Relaxed structures from a DFT study of Mo substituting for Ni at the coincidence interface of NiAl(110) with O-terminated α-quartz SiO2(0001)

They can include metastable forms and reference structures, such as a clean host or a free molecule. Learned potentials proposed many of the starting structures, and made any amorphous part.

A periodic cell (Al92MoNi91O96Si40), relaxed in r2SCAN with the first 54 atoms held:
320
Lattice="8.5906 0 0 0 20.2483 0 -0.2055 -1.1179 22.9978" pbc="T T T"
Al 0.323 1.729 0.011
Al 5.979 9.548 0.025
Al 0.394 13.598 -0.001
Ni 4.376 11.595 0.145
Ni 4.623 15.631 0.084
Ni 7.573 15.771 0.084
Al 6.074 5.73 0.183
Ni 1.766 19.882 0.2
Ni 4.412 19.917 0.238
Ni 7.407 20.069 0.189
Ni 7.306 3.6 0.286
Ni 2.131 4.267 0.263
Ni 1.568 7.398 0.301
Ni 7.726 11.599 0.334
Ni 4.506 3.777 0.377
Ni 7.671 7.635 0.387
Ni 3.167 9.546 0.438
Ni 1.755 11.624 0.533
O 2.204 10.683 20.132
Si 1.721 12.199 20.113
Si 6.151 -0.818 20.418
Si 1.805 7.101 20.401
Si 5.924 9.851 20.381
Si 6.051 14.707 20.443
Si 1.688 17.089 20.406
Si 5.831 4.633 20.533
Si 1.35 2.234 20.606
O 5.475 0.411 21.19
O 1.165 8.38 21.202
O 6.087 8.532 21.294
O 2.344 15.921 21.348
O 1.01 3.581 21.419
O 5.422 11.062 21.354
O 6.557 13.489 21.383
O 5.229 15.69 21.448
O 6.41 18.176 21.432
O 2.326 6.003 21.451
Al 2.36 9.73 21.535
O 0.728 17.831 21.503
O 6.87 3.853 21.569
O 1.46 12.817 21.64
O 1.416 0.973 21.668
O 4.889 5.296 21.715
Al -0.101 4.444 22.546
Al 3.287 5 22.596
Al 5.874 12.322 22.563
Al 5.809 16.915 22.613
Al 5.644 0.659 22.918
Al 0.334 8.46 22.94
Al 3.006 16.685 22.894
Al 0.069 16.781 22.876
Al 2.833 0.674 22.972
Al 2.891 12.56 22.989
Ni 1.487 14.754 22.977
Ni 4.696 13.739 1.831
Ni 4.659 17.799 1.835
Ni 7.375 17.816 1.771
Ni 7.422 13.75 1.913
Al 3.174 15.753 1.946
Ni 1.735 17.775 1.903
Ni 7.42 1.657 1.993
Al 0.364 3.666 2.02
Al 0.327 15.743 1.971
Al 6.054 15.769 1.98
Al 0.269 19.829 2.037
Ni 1.721 1.567 2.054
Ni 4.564 1.617 2.061
Ni 4.487 5.683 2.052
Ni 7.556 5.663 2.063
Al 3.197 7.748 2.055
Al 6.004 7.659 2.077
Ni 7.477 9.673 2.055
Al 6.049 11.722 2.07
Ni 1.755 13.715 2.099
Al 3.122 19.821 2.115
Al 6.001 19.87 2.051
Al 3.116 3.603 2.241
Al 5.999 3.674 2.191
Ni 1.766 5.714 2.173
Ni 4.722 9.723 2.19
Al 0.37 7.716 2.263
Ni 1.689 9.737 2.312
Al 0.278 11.733 2.32
Al 3.266 11.704 2.251
Al 0.271 17.787 3.918
Al 3.179 17.789 3.943
Ni 1.749 15.765 3.963
Ni 4.618 15.794 3.992
Ni 7.453 15.777 4.004
Al 6.036 17.808 3.96
Ni 4.599 19.823 4.045
Ni 7.457 19.831 4.042
Al 0.276 1.618 4.064
Al 3.14 1.602 4.113
Al 6.034 1.617 4.087
Ni 7.489 3.645 4.084
Al 0.318 5.67 4.128
Al 6.022 5.659 4.09
Ni 4.611 7.68 4.077
Ni 7.432 7.663 4.101
Al 0.29 13.773 4.114
Al 3.217 13.768 4.086
Al 6.032 13.772 4.053
Ni 1.683 19.831 4.059
Ni 1.683 3.639 4.152
Ni 4.591 3.63 4.151
Al 3.17 5.669 4.15
Ni 1.799 7.705 4.158
Al 0.277 9.721 4.213
Al 3.211 9.723 4.197
Al 6.068 9.712 4.164
Ni 1.764 11.738 4.238
Ni 4.667 11.738 4.21
Ni 7.421 11.765 4.231
Ni 1.715 17.838 5.899
Al 3.136 15.795 6.047
Ni 4.568 17.833 5.995
Ni 7.492 17.789 5.98
Al 6.042 19.847 6.046
Ni 1.682 1.622 6.133
Ni 4.601 1.642 6.107
Ni 7.475 1.644 6.143
Al 3.126 3.652 6.141
Ni 1.734 5.71 6.147
Ni 7.47 5.691 6.104
Al 0.309 7.718 6.141
Al 3.193 7.708 6.143
Al 6.02 7.694 6.135
Al 0.355 15.784 6.051
Al 6.027 15.795 6.055
Al 0.279 19.848 6.078
Al 3.135 19.858 6.054
Al 6.054 3.65 6.151
Al 0.304 3.67 6.158
Ni 4.609 5.651 6.154
Ni 4.631 9.736 6.214
Ni 7.461 9.712 6.201
Ni 1.733 9.757 6.205
Al 0.289 11.762 6.248
Al 3.2 11.762 6.211
Al 6.049 11.778 6.248
Ni 1.762 13.754 6.152
Ni 4.612 13.784 6.169
Ni 7.458 13.788 6.185
Al 6.029 17.813 7.948
Ni 7.585 15.814 8.032
Al 0.35 17.824 7.973
Al 3.082 17.859 7.96
Ni 4.58 19.851 7.999
Al 3.133 1.623 8.067
Al 6.054 1.59 8.111
Ni 4.531 3.644 8.128
Al 0.32 5.732 8.123
Al 3.16 5.684 8.142
Al 6.068 5.681 8.104
Ni 1.785 7.739 8.123
Ni 4.571 7.716 8.149
Ni 7.435 7.718 8.123
Ni 4.475 15.851 8.054
Ni 7.473 19.847 8.097
Ni 1.683 -0.363 8.154
Al 0.282 1.645 8.171
Ni 1.722 3.669 8.222
Ni 7.538 3.697 8.18
Al 0.29 9.734 8.213
Al 3.166 9.744 8.165
Al 6.058 9.751 8.183
Al 0.359 13.792 8.168
Al 3.211 13.783 8.209
Ni 1.781 11.794 8.258
Ni 4.621 11.76 8.26
Al 5.963 13.887 8.261
Ni 1.788 15.77 8.314
Ni 7.397 11.832 8.358
Ni 6.062 15.904 9.848
Ni 4.568 17.846 9.756
Ni 7.436 17.898 9.793
Ni 4.571 1.652 9.925
Ni 1.776 1.65 10.02
Al 5.984 3.623 10.044
Ni 1.727 5.629 10.021
Ni 4.649 5.744 9.98
Ni 4.603 9.718 10.008
Ni 7.496 13.864 9.98
Ni 1.697 17.9 9.982
Ni 5.943 -0.429 10.138
Ni 7.456 1.73 10.075
Ni 0.332 7.654 10.081
Ni 7.449 9.652 10.095
Ni 1.75 9.774 10.054
Ni 1.793 13.716 10.126
Al 3.261 -0.388 10.165
Al 5.976 7.78 10.217
Al 3.241 11.696 10.341
Al 0.3 11.8 10.326
Al 0.235 15.968 10.286
Al 0.102 -0.332 10.374
Mo 7.504 5.743 10.354
Al 3.077 7.694 10.401
Al 3.296 15.917 10.416
Al 3.238 3.701 10.469
Al 6.027 11.793 10.544
Al 0.474 3.575 10.854
O 4.558 12.4 11.615
O 7.627 11.253 11.675
O 3.128 14.585 11.66
Al 5.99 17.637 11.69
O 0.083 15.329 11.94
Al 5.612 1.025 11.977
O 3.722 4.127 12.245
Al 1.354 18.398 12.238
O 0.223 -0.446 12.309
Al 5.316 5.34 12.315
Al 0.929 7.927 12.254
O 2.755 7.895 12.303
O 7.155 5.556 12.458
O 4.483 17.214 12.512
O 0.706 4.067 12.6
Si 3.923 13.547 12.65
O 7.106 1.489 12.756
O 7.13 17.311 12.959
O 2.718 19.157 12.991
O 4.456 1.674 13.099
O 0.454 9.368 13.068
O 4.984 6.79 13.171
Si 8.154 10.681 13.155
Si 8.158 16.132 13.219
Si 8.246 0.615 13.438
Si 8.415 5.129 13.376
Si 4.045 3.132 13.502
Si 3.837 7.796 13.537
O 5.098 14.308 13.481
Si 3.945 18.303 13.549
O 2.942 12.733 13.691
O 0.942 17.128 13.665
O 0.666 6.581 13.782
O 0.418 11.915 13.78
O 4.447 9.243 13.941
O 5.187 19.322 13.855
O 0.817 1.582 13.996
O 5.342 4.124 13.959
O 6.829 10.371 14.001
O 7.564 15.083 14.311
O 7.616 -0.238 14.678
O 2.954 3.059 14.681
Si 1.755 12.163 14.666
O 7.785 4.633 14.787
O 3.022 7.207 14.807
Si 6.081 14.557 14.762
Si 5.716 9.619 14.875
O 3.36 17.515 14.862
Si 1.785 17.287 15.12
Si 6.128 -0.654 15.151
Si 1.766 2.071 15.193
Si 1.505 6.944 15.229
Si 6.275 4.383 15.302
O 2.048 10.758 15.442
O 6.199 13.138 15.518
O 6.282 8.265 15.574
O 1.474 13.264 15.813
O 5.488 15.661 15.789
O 1.483 15.893 15.801
O 2.305 0.732 15.904
O 0.958 8.313 15.88
O 1.204 18.531 15.946
O 5.441 0.548 15.973
O 5.285 10.668 16.014
O 6.151 18.255 16.018
O 5.73 5.683 16.066
O 6.178 3.076 16.199
O 1.464 5.659 16.181
O 1.001 2.984 16.295
Si 1.562 9.68 16.564
Si 5.72 12.085 16.648
Si 6.036 7.142 16.708
Si 1.536 14.583 16.726
Si 1.765 -0.471 16.829
Si 5.793 16.893 16.797
Si 5.675 1.762 16.991
Si 1.265 4.345 17.118
O 2.849 9.282 17.445
O 4.401 12.591 17.416
O 0.383 10.274 17.494
O 7.392 7.01 17.59
O 4.774 7.515 17.626
O 2.914 14.692 17.559
O 0.533 0.031 17.729
O 4.273 2.116 17.709
O 6.937 11.918 17.675
O 0.234 14.621 17.682
O 7.13 16.62 17.66
O 4.477 17.089 17.726
O 3.038 19.308 17.681
O 6.813 1.357 18.036
O 2.604 4.174 18.039
O -0.087 4.608 17.977
Si 3.855 13.712 18.43
Si 3.866 8.56 18.458
Si 8.054 11.131 18.517
Si 8.184 15.82 18.563
Si 3.905 18.326 18.612
Si 7.962 5.967 18.683
Si 8.089 0.707 18.756
Si 3.623 3.133 18.774
O 0.839 16.713 19.082
O 4.808 9.623 19.212
O 5.123 14.394 19.152
O 5.217 19.065 19.155
O 0.355 12.266 19.262
O 0.652 6.575 19.424
O 0.215 1.936 19.516
O 4.867 3.872 19.507
O 3.048 7.698 19.562
O 7.328 10.195 19.618
O 2.908 13.117 19.57
O 6.748 5.648 19.698
O 7.606 -0.411 19.805
O 2.791 2.316 19.884
O 7.428 15.333 19.888
O 2.964 17.921 19.856

A periodic cell (Al92MoNi91O96Si40), relaxed in r2SCAN with the first 54 atoms held:
320
Lattice="8.5906 0 0 0 20.2483 0 -0.2055 -1.1179 22.9978" pbc="T T T"
Al 0.323 1.729 0.011
Al 5.979 9.548 0.025
Al 0.394 13.598 -0.001
Ni 4.376 11.595 0.145
Ni 4.623 15.631 0.084
Ni 7.573 15.771 0.084
Al 6.074 5.73 0.183
Ni 1.766 19.882 0.2
Ni 4.412 19.917 0.238
Ni 7.407 20.069 0.189
Ni 7.306 3.6 0.286
Ni 2.131 4.267 0.263
Ni 1.568 7.398 0.301
Ni 7.726 11.599 0.334
Ni 4.506 3.777 0.377
Ni 7.671 7.635 0.387
Ni 3.167 9.546 0.438
Ni 1.755 11.624 0.533
O 2.204 10.683 20.132
Si 1.721 12.199 20.113
Si 6.151 -0.818 20.418
Si 1.805 7.101 20.401
Si 5.924 9.851 20.381
Si 6.051 14.707 20.443
Si 1.688 17.089 20.406
Si 5.831 4.633 20.533
Si 1.35 2.234 20.606
O 5.475 0.411 21.19
O 1.165 8.38 21.202
O 6.087 8.532 21.294
O 2.344 15.921 21.348
O 1.01 3.581 21.419
O 5.422 11.062 21.354
O 6.557 13.489 21.383
O 5.229 15.69 21.448
O 6.41 18.176 21.432
O 2.326 6.003 21.451
Al 2.36 9.73 21.535
O 0.728 17.831 21.503
O 6.87 3.853 21.569
O 1.46 12.817 21.64
O 1.416 0.973 21.668
O 4.889 5.296 21.715
Al -0.101 4.444 22.546
Al 3.287 5 22.596
Al 5.874 12.322 22.563
Al 5.809 16.915 22.613
Al 5.644 0.659 22.918
Al 0.334 8.46 22.94
Al 3.006 16.685 22.894
Al 0.069 16.781 22.876
Al 2.833 0.674 22.972
Al 2.891 12.56 22.989
Ni 1.487 14.754 22.977
Ni 4.694 13.735 1.827
Ni 4.658 17.793 1.836
Ni 7.372 17.819 1.77
Ni 7.423 13.742 1.917
Al 3.172 15.75 1.94
Ni 1.734 17.773 1.903
Ni 7.418 1.649 2.003
Al 0.356 3.66 2.036
Al 0.324 15.742 1.967
Al 6.055 15.766 1.975
Al 0.267 19.827 2.045
Ni 1.716 1.566 2.063
Ni 4.564 1.614 2.075
Ni 4.493 5.676 2.068
Ni 7.546 5.658 2.072
Al 3.193 7.737 2.056
Al 6.002 7.653 2.083
Ni 7.476 9.665 2.052
Al 6.045 11.715 2.06
Ni 1.752 13.713 2.092
Al 3.121 19.82 2.122
Al 5.998 19.868 2.059
Al 6 3.665 2.205
Ni 1.759 5.704 2.184
Ni 4.717 9.714 2.183
Al 3.264 11.694 2.245
Al 3.112 3.599 2.251
Al 0.367 7.702 2.265
Ni 1.688 9.725 2.304
Al 0.279 11.724 2.313
Al 0.265 17.781 3.917
Al 3.18 17.783 3.938
Al 6.03 13.759 4.043
Ni 1.744 15.761 3.951
Ni 4.617 15.78 3.978
Ni 7.451 15.767 3.995
Al 6.032 17.8 3.96
Al 0.271 1.605 4.089
Al 3.134 1.592 4.135
Al 6.029 1.607 4.109
Ni 7.486 3.634 4.123
Al 6.025 5.647 4.114
Al 0.305 5.655 4.148
Ni 4.595 7.663 4.081
Ni 7.433 7.662 4.104
Al 6.055 9.698 4.147
Al 0.289 13.761 4.105
Al 3.209 13.757 4.07
Ni 1.68 19.823 4.075
Ni 4.594 19.815 4.062
Ni 7.452 19.823 4.06
Ni 1.673 3.623 4.175
Ni 4.583 3.621 4.168
Al 3.154 5.653 4.167
Ni 1.79 7.688 4.169
Al 0.287 9.707 4.202
Al 3.201 9.704 4.196
Ni 1.763 11.724 4.228
Ni 4.659 11.728 4.198
Ni 7.416 11.753 4.208
Ni 1.716 17.809 5.886
Al 0.347 15.764 6.038
Al 3.131 15.776 6.027
Al 6.027 15.778 6.038
Ni 4.56 17.819 5.993
Ni 7.485 17.777 5.977
Ni 4.595 1.63 6.141
Al 6.011 7.663 6.124
Ni 7.461 9.693 6.133
Ni 1.761 13.736 6.138
Ni 4.596 13.77 6.131
Al 0.285 19.826 6.109
Al 3.128 19.842 6.079
Al 6.026 19.829 6.075
Ni 1.671 1.601 6.176
Ni 7.473 1.602 6.175
Al 0.291 3.645 6.213
Al 3.11 3.627 6.167
Al 6.056 3.622 6.178
Ni 4.587 5.621 6.155
Ni 1.704 5.684 6.18
Ni 7.479 5.678 6.163
Al 0.298 7.692 6.165
Al 3.175 7.681 6.167
Ni 1.725 9.723 6.223
Ni 4.62 9.705 6.204
Al 0.291 11.737 6.229
Al 3.188 11.733 6.197
Al 6.045 11.755 6.229
Ni 7.462 13.757 6.178
Al 6.024 17.78 7.949
Ni 4.477 15.822 8.019
Ni 7.581 15.784 8.024
Al 0.346 17.798 7.954
Al 3.073 17.822 7.957
Al 6.027 1.549 8.145
Al 3.139 1.596 8.104
Ni 4.521 3.616 8.145
Al 6.063 5.62 8.112
Al 3.125 5.653 8.146
Ni 7.389 7.674 8.124
Al 6.073 9.719 8.119
Ni 4.545 19.807 8.055
Ni 7.457 19.813 8.126
Ni 1.71 -0.393 8.221
Al 0.275 1.594 8.234
Al 0.267 5.714 8.23
Ni 1.757 7.708 8.181
Ni 4.587 7.656 8.156
Al 0.255 9.71 8.201
Al 3.2 9.692 8.187
Ni 4.596 11.724 8.229
Al 3.212 13.749 8.191
Al 0.359 13.763 8.152
Al 5.958 13.868 8.194
Ni 1.706 3.636 8.299
Ni 7.543 3.626 8.271
Ni 1.779 11.742 8.259
Ni 7.427 11.802 8.332
Ni 1.774 15.739 8.284
Ni 6.053 15.852 9.846
Ni 4.554 17.781 9.753
Ni 7.45 17.846 9.784
Ni 4.551 1.584 9.995
Ni 1.737 5.664 10.034
Ni 4.627 5.654 9.956
Ni 1.761 9.719 10.024
Ni 4.754 9.688 10.036
Ni 7.454 13.842 9.956
Ni 1.668 17.844 9.955
Ni 1.824 1.589 10.056
Ni 7.362 1.643 10.124
Al 5.96 3.595 10.071
Ni 7.407 5.573 10.147
Ni 0.221 7.72 10.121
Ni 1.784 13.749 10.094
Al 5.991 7.562 10.233
Ni 5.92 19.747 10.174
Al 0.112 -0.377 10.349
Al 3.185 11.63 10.339
Al 5.82 12.038 10.334
Al 0.226 15.898 10.311
Al 3.291 -0.492 10.438
Al 3.139 7.682 10.39
Mo 7.411 9.667 10.362
Al 0.344 11.899 10.357
Al 3.277 15.868 10.365
Al 3.227 3.657 10.505
Al 0.382 3.576 10.611
O 4.453 12.421 11.586
O 3.106 14.624 11.686
Al 5.998 17.535 11.659
O 8.061 11.091 11.762
O 0.176 15.375 12.013
Al 5.544 0.9 12.088
Al 1.359 18.385 12.185
O 0.308 -0.411 12.318
O 3.63 4.136 12.277
O 0.656 4.177 12.312
Al 5.262 5.361 12.29
O 7.072 5.552 12.302
O 2.796 7.902 12.255
Al 0.968 7.997 12.273
O 2.909 19.22 12.549
O 7.098 1.461 12.678
Si 3.895 13.571 12.657
O 4.607 17.184 12.687
O 7.229 17.415 12.89
O 4.432 1.707 13.15
Si 8.353 5.164 13.188
O 4.994 6.807 13.18
Si 8.198 16.212 13.234
O 0.697 9.342 13.329
Si 8.349 10.626 13.307
Si 8.274 0.665 13.396
Si 4.022 18.442 13.443
Si 4.007 3.166 13.529
Si 3.846 7.822 13.521
O 5.118 14.298 13.461
O 0.636 6.585 13.705
O 2.957 12.757 13.738
O 0.987 17.249 13.687
O 5.242 19.517 13.738
O 0.796 1.696 13.943
O 4.465 9.262 13.936
O 6.911 10.291 13.948
O 5.302 4.157 13.953
O 0.437 11.931 13.981
O 7.55 15.214 14.339
O 7.803 4.575 14.611
O 7.66 -0.166 14.666
O 2.932 3.083 14.725
Si 6.077 14.616 14.748
O 2.982 7.23 14.756
Si 5.751 9.642 14.846
Si 1.825 12.182 14.775
O 3.295 17.94 14.807
Si 6.162 -0.585 15.1
Si 1.821 17.385 15.139
Si 1.732 2.092 15.192
Si 6.323 4.387 15.232
Si 1.465 6.947 15.175
O 2.126 10.767 15.528
O 6.258 13.22 15.533
O 6.28 8.305 15.602
O 1.739 15.905 15.692
O 2.218 0.686 15.82
O 5.425 15.705 15.763
O 0.952 8.291 15.911
O 5.327 10.75 15.932
O 1.576 13.293 15.914
O 6.139 18.26 15.859
O 5.465 0.559 15.989
O 5.845 5.695 16.029
O 6.232 3.08 16.141
O 1.431 5.642 16.108
O 1.15 18.472 16.107
O 0.982 2.969 16.329
Si 1.571 9.658 16.589
Si 5.743 12.143 16.623
Si 6.057 7.154 16.707
Si 1.6 14.672 16.726
Si 5.748 16.961 16.736
Si 1.705 -0.438 16.862
Si 5.673 1.813 16.972
Si 1.248 4.366 17.097
O 4.405 12.659 17.364
O 2.846 9.242 17.475
O 0.379 10.27 17.497
O 4.25 2.198 17.636
O 7.392 7.061 17.623
O 4.767 7.468 17.614
O 0.217 14.793 17.552
O 4.401 17.223 17.602
O 0.457 0.124 17.691
O 6.931 11.931 17.677
O 2.905 14.772 17.666
O 7.045 16.715 17.671
O 2.978 -0.803 17.767
O -0.108 4.641 17.946
O 2.583 4.224 18.032
O 6.748 1.426 18.088
Si 3.856 13.726 18.439
Si 3.881 8.522 18.463
Si 8.054 11.143 18.513
Si 8.141 15.901 18.53
Si 3.872 18.393 18.6
Si 7.956 5.986 18.685
Si 8.04 0.758 18.767
Si 3.604 3.17 18.75
O 0.8 16.767 19.088
O 4.829 9.596 19.198
O 0.367 12.288 19.239
O 5.125 14.398 19.157
O 5.212 19.067 19.154
O 0.657 6.572 19.424
O 0.184 1.96 19.544
O 4.852 3.881 19.507
O 3.069 7.678 19.582
O 7.33 10.219 19.627
O 2.935 13.084 19.572
O 6.748 5.647 19.698
O 7.595 -0.401 19.79
O 2.77 2.321 19.838
O 7.418 15.324 19.841
O 2.967 17.903 19.838

A periodic cell (Al92MoNi91O96Si40), relaxed in r2SCAN with the first 54 atoms held:
320
Lattice="8.5906 0 0 0 20.2483 0 -0.2055 -1.1179 22.9978" pbc="T T T"
Al 0.323 1.729 0.011
Al 5.979 9.548 0.025
Al 0.394 13.598 -0.001
Ni 4.376 11.595 0.145
Ni 4.623 15.631 0.084
Ni 7.573 15.771 0.084
Al 6.074 5.73 0.183
Ni 1.766 19.882 0.2
Ni 4.412 19.917 0.238
Ni 7.407 20.069 0.189
Ni 7.306 3.6 0.286
Ni 2.131 4.267 0.263
Ni 1.568 7.398 0.301
Ni 7.726 11.599 0.334
Ni 4.506 3.777 0.377
Ni 7.671 7.635 0.387
Ni 3.167 9.546 0.438
Ni 1.755 11.624 0.533
O 2.204 10.683 20.132
Si 1.721 12.199 20.113
Si 6.151 -0.818 20.418
Si 1.805 7.101 20.401
Si 5.924 9.851 20.381
Si 6.051 14.707 20.443
Si 1.688 17.089 20.406
Si 5.831 4.633 20.533
Si 1.35 2.234 20.606
O 5.475 0.411 21.19
O 1.165 8.38 21.202
O 6.087 8.532 21.294
O 2.344 15.921 21.348
O 1.01 3.581 21.419
O 5.422 11.062 21.354
O 6.557 13.489 21.383
O 5.229 15.69 21.448
O 6.41 18.176 21.432
O 2.326 6.003 21.451
Al 2.36 9.73 21.535
O 0.728 17.831 21.503
O 6.87 3.853 21.569
O 1.46 12.817 21.64
O 1.416 0.973 21.668
O 4.889 5.296 21.715
Al -0.101 4.444 22.546
Al 3.287 5 22.596
Al 5.874 12.322 22.563
Al 5.809 16.915 22.613
Al 5.644 0.659 22.918
Al 0.334 8.46 22.94
Al 3.006 16.685 22.894
Al 0.069 16.781 22.876
Al 2.833 0.674 22.972
Al 2.891 12.56 22.989
Ni 1.487 14.754 22.977
Ni 4.7 13.75 1.826
Ni 4.662 17.804 1.833
Ni 7.373 17.826 1.767
Ni 7.425 13.751 1.927
Al 3.174 15.76 1.943
Ni 1.738 17.78 1.897
Ni 1.726 1.577 2.046
Ni 7.42 1.665 1.991
Al 0.366 3.677 2.018
Al 0.324 15.749 1.975
Al 6.062 15.776 1.978
Al 0.273 19.839 2.03
Ni 4.564 1.626 2.055
Ni 4.497 5.689 2.065
Ni 7.558 5.673 2.066
Al 6.007 7.67 2.083
Al 3.198 7.755 2.06
Ni 7.479 9.681 2.056
Al 6.047 11.73 2.078
Ni 1.756 13.726 2.1
Al 3.124 19.83 2.113
Al 6.001 19.88 2.051
Al 3.117 3.618 2.241
Al 6.003 3.686 2.193
Ni 1.765 5.722 2.18
Ni 4.72 9.732 2.192
Al 0.375 7.73 2.265
Ni 1.698 9.75 2.32
Al 0.284 11.744 2.323
Al 3.27 11.718 2.258
Al 0.274 17.8 3.896
Al 3.182 17.806 3.935
Ni 1.753 15.783 3.967
Ni 4.625 15.813 3.972
Ni 7.446 15.789 4.028
Al 6.04 17.826 3.957
Ni 4.598 19.828 4.047
Ni 7.471 19.855 4.033
Al 0.287 1.639 4.05
Al 3.145 1.624 4.103
Al 6.032 1.638 4.074
Ni 4.589 3.658 4.147
Ni 7.5 3.662 4.089
Al 0.317 5.692 4.14
Al 6.038 5.678 4.101
Ni 4.612 7.689 4.086
Ni 7.442 7.69 4.109
Al 0.297 13.79 4.124
Al 3.22 13.785 4.089
Al 6.032 13.788 4.062
Ni 1.684 19.849 4.053
Ni 1.686 3.666 4.154
Al 3.164 5.693 4.157
Ni 1.799 7.727 4.17
Al 0.286 9.742 4.218
Al 3.22 9.739 4.208
Al 6.063 9.734 4.166
Ni 4.662 11.772 4.244
Ni 7.429 11.788 4.231
Ni 1.772 11.761 4.256
Ni 7.526 17.832 5.947
Ni 1.698 17.863 5.879
Al 3.145 15.831 6.017
Ni 4.568 17.882 5.994
Al 3.135 19.908 6.045
Al 6.052 19.897 6.024
Ni 1.685 1.662 6.115
Ni 4.603 1.697 6.093
Ni 7.492 1.667 6.107
Al 3.123 3.688 6.139
Al 6.071 3.685 6.139
Ni 4.61 5.676 6.146
Ni 7.493 5.713 6.147
Al 6.032 7.711 6.134
Al 0.345 15.803 6.065
Al 6.023 15.825 6.069
Al 0.294 19.883 6.078
Al 0.31 3.704 6.177
Ni 1.719 5.737 6.178
Al 0.311 7.74 6.158
Al 3.201 7.727 6.158
Ni 4.636 9.739 6.24
Ni 7.463 9.745 6.177
Ni 1.747 9.766 6.218
Al 3.203 11.763 6.239
Ni 1.775 13.771 6.174
Ni 4.613 13.795 6.179
Ni 7.466 13.8 6.191
Al 0.298 11.78 6.262
Al 6.059 11.787 6.262
Al 6.093 17.926 7.901
Al 3.053 17.975 7.927
Ni 4.605 -0.322 7.99
Al 0.355 17.864 7.993
Ni 7.486 -0.329 8.09
Al 6.06 1.649 8.072
Al 3.137 1.674 8.05
Ni 4.549 3.696 8.096
Al 3.164 5.717 8.139
Al 6.083 5.707 8.107
Ni 7.444 7.744 8.131
Ni 1.787 7.75 8.133
Ni 7.556 15.845 8.066
Ni 1.674 -0.317 8.18
Al 0.298 1.689 8.154
Ni 7.549 3.714 8.207
Al 0.287 5.766 8.223
Ni 4.608 7.727 8.167
Al 0.292 9.75 8.205
Al 3.177 9.735 8.212
Al 6.083 9.752 8.187
Al 0.352 13.812 8.207
Ni 1.767 15.801 8.209
Ni 1.727 3.721 8.262
Ni 4.635 11.705 8.285
Ni 1.769 11.784 8.294
Al 3.198 13.707 8.256
Al 6.006 13.801 8.308
Mo 4.498 15.888 8.302
Ni 7.424 11.83 8.389
Ni 4.609 17.978 9.738
Ni 7.427 17.945 9.79
Ni 4.59 1.729 9.898
Ni 1.794 1.698 10.005
Ni 7.422 1.768 10.029
Al 5.984 3.696 10.039
Ni 1.773 5.711 10.024
Ni 4.664 5.77 9.965
Ni 4.678 9.696 10.041
Ni 6.075 15.927 10.019
Ni 1.8 17.875 10.014
Al 3.279 -0.304 10.139
Ni 7.411 5.66 10.148
Ni 0.321 7.678 10.064
Ni 7.463 9.662 10.107
Ni 1.702 9.756 10.075
Ni 7.518 13.903 10.057
Ni 5.976 -0.352 10.156
Al 6.095 7.722 10.239
Ni 1.802 13.762 10.172
Al 0.289 16.017 10.238
Al 0.12 -0.281 10.333
Al 3.132 7.734 10.43
Al 3.235 11.657 10.371
Al 0.321 11.825 10.361
Al 3.249 3.747 10.477
Al 0.398 3.664 10.626
Al 6.029 11.784 10.588
Al 3.54 16.175 11.023
O 4.521 12.41 11.638
O 7.624 11.325 11.711
Al 5.952 17.875 11.701
O 3.066 14.618 11.837
Al 5.617 1.151 11.928
O -0.062 15.345 11.86
Al 0.917 8.01 12.225
Al 1.31 18.402 12.229
O 0.207 -0.423 12.27
O 3.639 4.13 12.265
O 0.639 4.178 12.349
Al 5.247 5.376 12.293
O 7.055 5.573 12.316
O 2.745 7.956 12.308
O 4.353 17.178 12.445
Si 3.887 13.511 12.72
O 7.099 1.539 12.756
O 7 17.29 12.959
O 4.448 1.68 13.103
O 0.428 9.407 13.103
O 2.627 19.113 13.109
Si 8.328 5.171 13.207
O 4.96 6.824 13.173
Si 8.121 10.715 13.186
Si 8.056 16.126 13.176
Si 8.219 0.627 13.411
Si 4.004 3.135 13.506
O 5.068 14.274 13.537
Si 3.804 7.813 13.555
O 0.841 17.096 13.648
Si 3.847 18.227 13.596
O 0.607 6.594 13.71
O 2.933 12.664 13.748
O 0.378 11.935 13.847
O 5.137 19.167 13.877
O 0.788 1.578 13.996
O 5.284 4.142 13.951
O 4.401 9.249 14.005
O 6.774 10.39 13.995
O 7.534 15.059 14.277
O 7.568 -0.278 14.608
O 7.776 4.583 14.627
O 2.918 3.041 14.689
Si 1.732 12.123 14.718
O 2.966 7.171 14.781
Si 6.074 14.534 14.79
O 3.287 17.346 14.845
Si 5.697 9.62 14.898
Si 6.1 -0.691 15.139
Si 1.692 17.225 15.107
Si 1.737 2.05 15.201
Si 6.296 4.369 15.237
Si 1.439 6.91 15.176
O 2.019 10.707 15.461
O 6.292 8.27 15.577
O 6.22 13.127 15.556
O 5.503 15.658 15.805
O 1.365 15.851 15.814
O 5.423 0.543 15.922
O 2.286 0.705 15.893
O 0.919 8.27 15.874
O 1.478 13.22 15.874
O 1.186 18.507 15.923
O 5.805 5.673 16.038
O 6.209 3.06 16.141
O 1.402 5.616 16.119
O 5.282 10.659 16.052
O 6.156 18.258 16.063
O 0.969 2.947 16.311
Si 1.536 9.623 16.574
Si 6.055 7.132 16.7
Si 5.719 12.075 16.678
Si 1.762 -0.506 16.816
Si 1.515 14.557 16.755
Si 5.811 16.881 16.822
Si 5.691 1.757 16.944
Si 1.248 4.328 17.099
O 2.83 9.229 17.447
O 4.394 12.599 17.423
O 0.366 10.233 17.508
O 7.399 7.018 17.601
O 4.779 7.487 17.611
O 2.913 14.711 17.552
O 3.05 19.257 17.636
O 0.553 -0.004 17.743
O 4.302 2.128 17.689
O 6.93 11.905 17.708
O 0.235 14.578 17.74
O 7.158 16.602 17.658
O 4.501 17.063 17.76
O 6.837 1.329 17.975
O 2.608 4.169 17.997
O -0.087 4.604 17.981
Si 3.849 13.727 18.43
Si 3.874 8.533 18.453
Si 8.056 11.11 18.53
Si 8.194 15.805 18.582
Si 3.91 18.313 18.613
Si 8.096 0.697 18.743
Si 7.965 5.965 18.685
Si 3.627 3.136 18.751
O 5.125 14.399 19.15
O 0.849 16.707 19.079
O 4.818 9.606 19.2
O 5.21 19.073 19.155
O 0.357 12.252 19.262
O 0.657 6.573 19.422
O 0.211 1.926 19.516
O 4.86 3.879 19.504
O 3.062 7.683 19.571
O 7.337 10.183 19.639
O 2.896 13.131 19.565
O 6.752 5.646 19.701
O 7.6 -0.412 19.797
O 2.781 2.322 19.857
O 7.427 15.349 19.91
O 2.958 17.93 19.855
